Task: estimate the GW (G0W0 from HSE06) result for monoclinic ordered SnS<sub>0.5</sub>Se<sub>1.5</sub> [Cm, No. 8] (on the lattice of Ge2SSe3).
Answer: computed minimum direct band gap 3.093 eV